Calculated properties

When Mo(C₆H₆)(CO)₃ adsorbed on CO-precovered Mo(110) with 9.1 CO per nm² (supercell area of 1.75 nm²) is calculated with rev-vdW-DF2 (remark: this method missed its lab check on clean surfaces), the E_ads (negative if bound) is -4.78 eV.
When interstitial Mo in amorphous Y₂Si₂O₇ (q = +5, midgap Fermi level, mean over the most stable site in each supercell) is calculated with r2SCAN+rVV10 on r2SCAN geometries (remark: not checked against measurements; a learned potential made the glass), the formation energy in the Mo-rich limit (bulk Mo reference) is 4.81 eV and the E_sol vs. isolated Mo atom is -1.17 eV.
We ran hybrid DFT (HSE06) on N on Si's site with added H near the interface of nitrided SiO2 on 4H-SiC(11-20) (d = 2.3 Å into 4H-SiC from interface 1) (remark: one site in one model; includes a wider rearrangement of the stack; the passivant doesn't stay bonded at the defect; not checked against measurements) and found that its dissociation energy to interstitial H 6.8 Å inside the 4H-SiC, Fermi level at the middle of the 4H-SiC band gap is 2.95 eV and its binding energy of H (positive for bound) referenced to the H interstitial 6.8 Å deep in 4H-SiC, EF at the conduction-band minimum of 4H-SiC is 2.08 eV.
When a C atom (in C2H3O2; bonded to 3 H and C) of reacted acetic acid (split into C2H3O2 (on Y) and H (on O)) on fluorinated bixbyite Y₂O₃(111) with a bridging fluorine density of 3.1 × 10¹⁴ cm⁻² (0.52 nm⁻² coverage) is calculated with r2SCAN ΔSCF on r2SCAN+rVV10 geometries (remark: not checked against measurements; other products may be lower), the C 1s binding energy shift relative to C bonded to 3 H and C in gas-phase AcOH is -1.16 eV, the ΔBE_initial-state(C 1s) vs. C bonded to 3 H and C in AcOH(g) is -0.12 eV and the core-hole screening contribution to the C 1s binding energy shift with respect to C bound to 3 H and another C in gaseous AcOH is -1.04 eV.
When S on Au's site at the 1/2⟨110⟩ 60° dislocation in gold (Au) (space group Fm3̄m) (b = 1/2⟨110⟩, line direction ⟨110⟩, slip plane (111), defect spacing of 8.7 Å along the line) is calculated with DFT (PBEsol), the nearest-neighbor distance of S in the bulk is 2.54 Å and the Löwdin partial charge of S in bulk material is -0.54 e.
We ran DFT (r2SCAN) on a free-standing 0.82 nm diameter [10-10] nanowire of niobium disilicide (NbSi₂) (space group P6₂22) (30 atoms/cell, cell formula Nb₁₀Si₂₀, 300 K, I ∥ wire axis) (remark: not checked against measurements; magnetic here, unlike the bulk, perhaps spuriously; its moments gain little, and may vanish with more k-points) and found that its ballistic electrical conductance for a chemical potential shift of -0.2 eV is 3.39 G₀, its ballistic electrical conductance for a chemical potential shift of -0.1 eV is 3.22 G₀, its ballistic electrical conductance for a chemical potential shift of +0.1 eV is 3.46 G₀ and its ballistic electrical conductance for a chemical potential shift of +0.2 eV is 2.26 G₀.
When Ge_Ta in tantalum mononitride (TaN) (space group P6̄2m) (most stable of the symmetry-inequivalent sites) is calculated with RPBE on r2SCAN geometries (remark: not checked against measurements; may not be converged with the cell's size), the solution energy of Ge relative to bulk Ge and bulk Ta is 3.34 eV.
We ran r2SCAN+rVV10//rev-vdW-DF2 on the reaction Ir(C2H4)2(Cp)* → Ir(C2H4)(Cp)* + C2H4* on Ir(211) precovered with 4.4 CO per nm² (1.82 nm² cell) (remark: this method puts whole depositions too far uphill; an adsorbate's ring lies on the surface, and has nearly left its metal) and found that its ΔE of reaction with adsorbates at infinite separation is -1.21 eV.
When HF/HCl attack on the Si–N bond of Si(OSiH₃)₂(NH₂)–NHSiH₃ (SiON cluster model) in water (associative mechanism, 3 additional explicit waters, preformed etchant complex at 1 mol/L) is calculated with ωB97M-V/SMD//B3LYP-D4 (remark: this method missed its lab check; probably overstates the barrier, as another protonated group would leave first; another path, with a much lower barrier, may be taken instead; ωB97M-V's Si-N barriers are far below those from measured etch rates), the electronic part (gas phase) of the Gibbs activation barrier at 25 °C is 64.7 kJ mol⁻¹, the continuum solvation contribution to ΔG‡ at 25 °C is -14.1 kJ mol⁻¹, the ZPE part of the Gibbs barrier (25 °C) is -11.6 kJ mol⁻¹, the thermal enthalpy contribution to the Gibbs free energy of activation at 25 °C is 2.5 kJ mol⁻¹ and the entropy term (-TΔS) of the free energy barrier at 25 °C is -7.7 kJ mol⁻¹.
We ran DFT (r2SCAN) on an In atom (with a share of the trapped electrons; neighbours O at 2.19, 2.20, 2.40 and 2.43 Å; nearest metal Zn at 2.85 Å; 1.94 Å from the defect) at an O vacancy (charge 0; the missing O was bonded to 1 In and 3 Zn; nearest metals Zn at 1.5 Å, In at 1.9 Å, Zn at 2.3 Å, Zn at 2.5 Å and Zn at 3.7 Å) in a-In–Ga–Zn–O with cation ratio In:Ga:Zn = 2:1:2 (remark: a learned potential made the glass) and found that its change in atomic-sphere s occupancy Δns (same atom, with the defect minus without) is 0.18.
When vacancy-mediated migration of Bi in trimolybdenum silicide (Mo₃Si) (space group Pm3̄n) (Mo sublattice, paired with V_Mo, rich limits at the elemental references or the onset of spontaneous vacancy formation, other compounds not considered) is calculated with RPBE on r2SCAN geometries (remark: the same calculation in r2SCAN missed its lab check; an upper bound; diffusion in real samples may be far faster), the activation energy of diffusion with equilibrium vacancies, Mo-rich is 3.38 eV and the activation energy of diffusion with equilibrium vacancies, Si-rich is 2.97 eV.
We ran harmonic transition-state theory on rev-vdW-DF2 on the reaction HfCp(NH)Cl* → Hf(NH)Cl* + (Cp)* on Hf/N-terminated HfN(100) (remark: this method missed its lab check on barriers; the barrier may be too low, as DFT didn't follow the whole path; a much lower path may exist; DFT didn't follow the whole path) and found that its base-10 logarithm of the forward reaction rate constant in s⁻¹ at 200 °C is -2.0, its base-10 logarithm of the forward reaction rate constant in s⁻¹ at 300 °C is 0.7, its base-10 logarithm of the forward reaction rate constant in s⁻¹ at 400 °C is 2.5 and its log10 kb (s⁻¹ per site, unit coverages) at 300 °C is 3.6.
We ran r2SCAN+rVV10 on a surface Al atom (bonded to 3 N, and to Cl of the adsorbate; 1.7 Å below the adsorbate-free surface's top heavy atom; one of 2 alike) beside intact adsorbed TiCl4 on (0001) surface of AlN with three fluorine atoms for every four outermost aluminum atoms (1.00 nm⁻² coverage) (remark: the slab has an unscreened polarization field; a bond of the surface opens) and found that its interatomic distance between bonded Al and N atoms is 1.88 Å and its Al–Cl bond length to the adsorbate is 2.31 Å.
We ran r2SCAN+rVV10 on single Sc atom on unsupported 1H-phase MoSe₂ monolayer with a Mo vacancy and three of the Se atoms bonded to it also missing, cut from the upper face (binding site reached from above the sheet) (remark: this method missed its lab check) and found that its height above the mid-plane of the sheet is 0.46 Å.
We ran r2SCAN+rVV10 on antipolar orthorhombic (Pbca) HfO2 with La on 6.25% of the cation sites and compensating vacancies on 1.56% of the O sites (clamped to the polar phase's (001) plane at -3% biaxial strain, in its own lowest orientation, one quasi-random Hf30La2O63 cell) (remark: not checked against measurements) and found that its smallest pseudocubic lattice constant is 4.892 Å, its middle pseudocubic lattice parameter is 5.106 Å and its long-axis lattice parameter of the pseudocubic cell is 5.299 Å.
When the reaction PH2* + H* → PH* + H2(g) (elimination from an adsorbed fragment; the group's H leaves with the other site's H) at two bonded surface atoms (Ge-PH2 and Ge-H) on silicon (110) passivated with hydrogen except at the sites involved (cell area 1.25 nm²) is calculated with r2SCAN+rVV10, the change in the slab's outward dipole per supercell on going from the initial surface to the saddle point is -0.09 e Å, the Hirshfeld atomic charge q of the Ge reaction center at the transition state is 0.06 e and the Hirshfeld atomic charge q of the P reaction center at the transition state is 0.01 e.